| Formula | Space group | Case | Theory | Remark | Result |
|---|---|---|---|---|---|
| V_O + N near the interface of o-HfO2(100) on amorphous SiO2 | - | 0.7 Å from interface 1, on the orthorhombic HfO2 side | HSE | one site in one model; the defect moves or rebonds away from this site; its depth differs with its charge | M_tot (spin) for charge state +5 0.00 μB; length of the shortest bond formed by the N atom, with O, charge state +5 1.229 Å; q_IAO(N), charge state +5 0.36 e |
| clean (110) surface of molybdenum | - | band of the symmetric Mo-Si stretch of SiH bonded to four Mo (one mode per cell) at the reacting site after the step SiH2* → SiH* + H* (earlier: SiH4 dissociates at its bond to H, then the fragment gives H to the face), A_cell = 1.1 nm² | rev-vdW-DF2 | not checked against measurements; the product may have lower forms | per-cell infrared absorption intensity for light polarized normal to the surface 0.7 km/mol |
| the reaction TiBr2* + H* → TiBr* + HBr* on Si/Ti-terminated C54-TiSi2(131) (axes a < b < c) | - | - | RPBE//rev-vdW-DF2 | no saddle, and the path may rise further | E_max(proposed path) − ΣE(separately adsorbed reactants) 2.52 eV |
| hydroxylated (0001) surface of wurtzite ZnO with 5.6 bridging OH groups per nm² | - | surface Zn atom (bonded to 3 O, and to O of the adsorbate; 1.2 Å below the adsorbate-free surface's top heavy atom) beside the adsorbed product of the step O-H* + Ti(OiPr)4 → O-Ti(OiPr)3* + iPrOH, θ = 0.92 nm⁻² | r²SCAN ΔSCF on r²SCAN+rVV10 geometries | its lab check passed, but had no case like this; the slab has an unscreened polarization field; the slab's own field lowers the top's lines by roughly 0.2 eV against the substrate's; the product may have lower forms | ΔEB(Zn 2p3/2) relative to the substrate line 0.23 eV; Zn 2p3/2 core-level shift excluding final-state screening, relative to the same line of the substrate 0.11 eV |
| oxidation of the Ge–Ge bond in the Ge model cluster Ge(GeH3)(OH)F-GeH3 by aqueous H2O2 | - | multistep oxidation in 1 M etchant with 3 extra explicit solvent waters | ωB97M-V/C-PCM//B3LYP-D4 | this method missed its lab check; ωB97M-V's barriers for Ge and SiGe are far above those from measured etch rates | Gibbs free energy barrier at 25 °C (largest rise from the reactants or any preceding minimum) 112.2 kJ/mol; per-bond log10 TST rate (rate in s⁻¹) for 1 M etchant at T = 25 °C -6.9 |
| clean Si(001)-2×1 | - | band of the scissor of GeH2 bonded to Ge (mixed with the scissor of GeH2 bonded to two Ge; one mode per cell) at the reacting site after the step Ge2H6(g) → Ge2H5* + H* (at the two atoms of one dimer (bare Ge and bare Ge)), 2.4 nm² cell | r²SCAN+rVV10 | the product may have lower forms | weight of the assigned motion in the band 73 % |
| O interstitial near the amorphous Al2O3/amorphous InGa3Zn2O8 interface | - | 2.2 Å into the amorphous InGa3Zn2O8 from interface 1, bonded to 1 Al + 1 In + 1 Zn at charge +2, bonded to 2 Al + 1 Ga + 1 Zn at charge -2, Fermi level at the VBM of amorphous InGa3Zn2O8, against O2 molecules | HISS | one site in one model; the defect moves or rebonds away from this site; not checked against measurements | defect formation energy in charge state +1 -1.19 eV |
| α-cristobalite SiO2(101) with 4.9 Q3 silanols (single Si-OH) per nm² | - | reaction O-AlMeCl* + OH → O-AlCl(OH)* + Me (ligand's substitution by a radical; following O-H* + AlMe2Cl → O-AlMeCl* + CH4; the grafted Al is bonded to one O and one OH of the surface), lateral cell area of 1.63 nm² | ωB97M-V//r²SCAN+rVV10 | not checked against measurements; the surface has already gained unpaired spins | energy of adsorption before reaction, with negative values for bound states -1.41 eV |
| a-InGaZnO (In:Ga:Zn = 1:3:6) | - | O atom (neighbours Ga at 1.84 Å (which has 4 O), Zn at 1.94 Å (4 O), Zn at 1.98 Å (3 O), Zn at 2.30 Å (4 O); 2.55 Å from the defect) at interstitial H (charge -1; as H on metal; nearest metals Zn at 1.7 Å, Zn at 1.7 Å, Ga at 2.9 Å, Zn at 3.1 Å and Ga at 3.4 Å) | r²SCAN ΔSCF | not checked against measurements; a learned potential made the glass; usually not the lowest form at this charge; without the cell's charged background, about 0.2 eV higher per unit of positive charge | XPS chemical shift ΔEb of the O 1s level relative to its mean in the defect-free film -0.02 eV |
| splitting of surface-bound AlCl3 into surface-bound AlCl2 and Cl on the Al/Ir-terminated (110) face of IrAl already carrying 2.9 CH2CHCH2 adsorbates per square nanometer | - | lateral cell area: 1.02 nm² | optB88-vdW//rev-vdW-DF2 | the same calculation in rev-vdW-DF2 missed its lab check on clean surfaces' barriers; the saddle has no imaginary mode on a rigid slab | ETS − EIS, with the adsorbed reactant as initial state 0.54 eV; apparent activation energy relative to the gas-phase reactant -1.99 eV |
| substitutional N on the O site near the interface of Al2O3 on GaN(0001) | - | 2.7 Å into amorphous Al2O3 from interface 1 (Ga face, (0001), of GaN), site bonded to 3 Al | TASK | one site in one model; one charge is only metastable; the glass itself may hold the carrier; includes a wider rearrangement of the stack; not converged with the cell's size; the same calculation in HSE06 missed its lab check | ε(+1/0) − E_VBM, GaN -0.49 eV |
| OH-terminated amorphous HfO2 (6.7 OH nm⁻²) | - | N atom (bonded to H, and to O and 2 Hf of the surface) of intact adsorbed NH, θ = 0.84 nm⁻² | r²SCAN on r²SCAN+rVV10 geometries | one small patch, and a learned potential made the glass; a bond of the surface opens | Bader charge on N in the ground state -0.83 e; q_Bader(N) with the core hole (hole charge included) -0.81 e; extra electrons in the adsorbate's Bader volumes with the core hole relative to the ground state (overestimate of charge transfer) 0.71 |
| HCOOH(ad) → COOH(ad) + H(ad) on EtCp/Ir(211) (EtCp precoverage 1.6 × 10¹⁴ cm⁻²) | - | lateral cell area: 1.82 nm² | r²SCAN+rVV10//rev-vdW-DF2 | not checked against measurements | reaction energy with each species adsorbed separately -1.19 eV |
| CoAl | Pm-3m | interstitial P, most stable site, P taken from PH3 with release of H2 | PBEsol on rescaled r²SCAN geometries | not checked against measurements; run without spin, though r2SCAN would give the crystal moments; the small cell strains the interstitial, raising its energy | dissolution energy neglecting zero-point vibrations 5.39 eV; zero-point-corrected dissolution energy (zero-point term from r²SCAN) 5.24 eV |
| product complex of the gas-phase reaction Si(CH3)2(N(CH3)2)2 + Si(OH)3(Si(OH)3) → Si(CH3)2(N(CH3)2)(Si(OH)3) + Si(OH)3(N(CH3)2) | - | singlet; second reactant: a molecular model of an oxygen vacancy, which is an Si-Si bond; surface modeled: silica | ωB97X-D3(BJ) | - | d(Si–N) for the bond formed by the reaction 1.74 Å; Mayer bond order of the Si–N bond formed in the reaction 0.99 |
| aqueous [Fe(C6H4O2)3]³⁻ | - | octahedral, sextet, ligand bound by 6 phenolic O; ligand, in any protonation state: catecholate | B3LYP-D4/C-PCM with no outer waters | - | max. harmonic vib. freq. 3182 1/cm |
| clean GaN(10-10) surface after uptake of 4.1 Cl atoms/nm² | - | reaction Cl(g) → Cl(surface), A = 0.99 nm² per surface cell | r²SCAN+rVV10 | not checked against measurements | mean reaction energy between zero coverage and this coverage -2.92 eV |
| clean GaAs(110) slab | - | Pt atom (bonded to 4 C, and to As of the surface) of intact adsorbed Pt(MeCp)Me3, θ = 0.74 nm⁻² | PBEsol ΔSCF on r²SCAN+rVV10 geometries | not checked against measurements; partly dissociated, with a bond stretched by over 18%; less sure for a transition metal in a compound | core-level Pt 4f7/2 binding-energy shift (relative to Pt bonded to 8 C in gaseous Pt(MeCp)Me3) -0.76 eV |
| bromellite (BeO) | - | V_O-V_Be, charge -2, atom: Be with 4 O at 1.54 to 1.71 Å, 2.6 Å from the defect | r²SCAN ΔSCF | such values missed their lab check, which had only other elements; functionals differ on Be's initial-state shifts | initial-state component of the beryllium 1s XPS chemical shift, referenced to the defect-free host -1.58 eV; final-state contribution to the Be 1s core-level shift relative to the perfect crystal -0.02 eV |
| thermally activated (plasma-free) ALD of Mo5Si3 on Mo5Si3(110) with Si termination, half-cycles in the order MoI4, SiH3CH3 | - | doses: 10 Pa for 2 s then 100 Pa for 10 s, with 5 s purges | a mean-field microkinetic model on RPBE//rev-vdW-DF2 (worse than guessing on published processes) | this model missed its lab check; growth from the precursor alone may be false; saturation is unsure, as dense layers rebuild the surface; no growth of Mo5Si3, with solid C favoured; that may be false, as this functional puts deposition too far uphill; not yet steady | net areal density of Mo atoms added per cycle at 400 °C 0.085 atoms/nm²; net areal density of Si atoms added per cycle at 400 °C 0.17 atoms/nm² |
| FeF3(01-12) at its fivefold site | - | reaction Fe* + 3 F* + 3 Hacac(g) → Fe vacancy + Fe(acac)3(g) + 3 HF(g) at a top Fe atom (originally bonded to 5 F), 1.33 nm² cell | rev-vdW-DF2//r²SCAN+rVV10 | r2SCAN+rVV10 missed its lab check on which materials etch; another spin state is close in energy | overall ΔE per removed atom 3.00 eV |
| vapor-phase conversion of PtH(CH3)(CO)2 and AlH3 into PtH2(CO)2 and AlH2(CH3) by exchange of ligands | - | - | ωB97M-V//ωB97X-D3(BJ) | not checked against measurements | ΔrH(298 K) -55.2 kJ/mol; molar Gibbs energy change on reaction at 100 °C and a pressure of 1 bar -63.0 kJ/mol; molar Gibbs energy change on reaction at 200 °C and a pressure of 1 bar -65.2 kJ/mol; molar Gibbs energy change on reaction at 300 °C and a pressure of 1 bar -67.5 kJ/mol; molar Gibbs energy change on reaction at 400 °C and a pressure of 1 bar -69.9 kJ/mol |
| In-Ga-O in the amorphous phase (In:Ga at. ratio 1:2) | - | Ga atom (bonded to 5 O; 3.81 Å from the defect) at an O vacancy holding two H (charge +2; as one H on metal and a hydroxyl; the missing O was bonded to 2 In and 1 Ga; nearest metals Ga at 1.9 Å, In at 2.7 Å, Ga at 3.0 Å, Ga at 3.2 Å and In at 3.4 Å) | r²SCAN | such values missed their lab check; a learned potential made the glass | C_Q (e²qQ/h) of ⁷¹Ga 16.1 MHz; asymmetry parameter of the nuclear quadrupole interaction 0.33 |
| aqueous complexation reaction [Ti(C2O4)2(OH)2]²⁻ + C2H2O4 = [Ti(C2O4)3]²⁻ + 2 H2O | - | ligand, in any protonation state: oxalate | ωB97M-V/C-PCM//B3LYP-D4 with no outer waters | not checked against measurements, and ωB97M-V/SMD's mean absolute error on binding constants is 9.3 log units | logarithmic equilibrium constant log K at 25 °C 7.9 |
| the reaction TiCl4(g) + 3 SiH3CH3(g) → TiSi(s) + 2 SiCl2(g) + 3 H2(g) + 3 CH4(g) | - | - | optB88-vdW//rev-vdW-DF2 | this method missed its lab check, putting depositions too far uphill | electronic contribution to the reaction energy 2.24 eV; free energy change of the reaction at 200 °C, 1 bar of each gas -0.01 eV; free energy change of the reaction at 300 °C, 1 bar of each gas -0.47 eV; free energy change of the reaction at 400 °C, 1 bar of each gas -0.92 eV |
| clean ZrN(100) with adsorbed MoO2Cl2 | - | molecular adsorbate, areal density 0.73 nm⁻² | rev-vdW-DF2 | - | shortest O-Zr bond length between adsorbate and surface 2.06 Å |
| the reaction Cu(hfac)(cod)* → Cu(CF3C(O)CC(CF3)O)(cod)* + H* on Al-terminated θ-CuAl2(001) precovered with 13.7 H per nm² | - | 1.83 nm² cell, cod: 1,5-cyclooctadiene, hfac: hexafluoroacetylacetonate | optB88-vdW//rev-vdW-DF2 | the same calculation in rev-vdW-DF2 missed its lab check on clean surfaces' barriers; the surface itself rearranges; the layer rearranges into a higher form than its reference, and a lower one may exist; may include a further rebuilding of the surface | apparent activation energy relative to the gas-phase reactant -0.51 eV |
| gaseous SiH2Cl2 | - | name: dichlorosilane (DCS) | G0W0@ωB97X-D3(BJ)//ωB97X-D3(BJ) | not checked against measurements | EB of occupied level 8 (numbered from the HOMO, degenerate levels grouped) 25.5 eV; EB of occupied level 9 (numbered from the HOMO, degenerate levels grouped) 26.1 eV |
| reaction Ru(PhEt)(chd)* → Ru(PhEt)* + chd* on Ru(10-15) precovered with 1.2 PhEt per nm² | - | 1.69 nm² cell, PhEt: ethylbenzene, chd: 1,3-cyclohexadiene | harmonic transition-state theory on RPBE//rev-vdW-DF2 | an adsorbate's ring lies on the surface, and has nearly left its metal; close to its periodic image, so may depend on the cell's size; may be too fast, as any rise to the separated fragments isn't counted | log10 of the forward rate constant in s⁻¹ at 200 °C 8.8; log10 of the forward rate constant in s⁻¹ at 300 °C 9.5; log10 of the forward rate constant in s⁻¹ at 400 °C 10.0 |
| diamond(111), with one H on each top C atom, after adsorbing 4.6 H per nm² | - | removal of one surface atom as CH4(g), A = 0.88 nm² per surface cell | RPBE//r²SCAN+rVV10 | not checked against measurements; a rebuilt layer, which a real surface needn't reach; an upper bound | removal energy at the easiest site found, with any ligands taken from the surface 1.39 eV |
| Si dangling bond (backed by two Si and one O) with added SH near the interface of La-doped HfO2/SiO2 on Si(001) | - | interface 4 (lower Si(001) face in contact with SiO2), 0.4 Å into the Si | HSE | one site in one model; the site was built around H, so may be tight; a lower structure may be missing; its depth differs with its charge; not checked against measurements | passivation reaction energy (negative if exothermic) exchanging atoms with orthorhombic S8 and H2 molecules (Fermi level at mid-gap of Si) -2.11 eV; energy change on passivation by H2S, giving off 1/2 H2, with the Fermi level at the centre of the silicon band gap (negative if energy is released) -1.68 eV |
| Nb_Ni in δ-Ni2Si(100) (Ni-terminated, 4.4 Å below the surface) | - | indexed with b < a < c | rev-vdW-DF2 | - | height h of Nb above the top atoms of the bare surface -4.17 Å; displacement Δr of Nb from its nominal lattice site 0.24 Å; Nb–Si NN distance 2.55 Å; Nb–Ni NN distance 2.59 Å; partial charge on Nb from Bader analysis 0.98 e; maximum atomic displacement d_max in the host 0.38 Å |